Computed values

With HSE06 hybrid DFT, we obtain for the Ti2N(10-11) surface (space group P-31m) (12.9 Å film) a calculated E_gap of 0.00 eV. With OFR2, we obtain for a neutral Th-site vacancy in ThZrTiO6 (space group Cm) (36-atom cell, from the pure elements) (remark: doubtful: it includes the strain energy of another functional's geometry) a defect formation energy of 18.26 eV. Calculations on a (100) film of ZrTiAs (about 8 Å thick, with Ta for the outermost Ti) with r2SCAN meta-GGA yield a N(E) within ~0.2 eV of EF of 0.727 states/eV per atom. With HSE06 hybrid DFT, we obtain for the Sn2STe(010) surface (space group Pmc21) (9.2 Å film) an EA of 4.00 eV.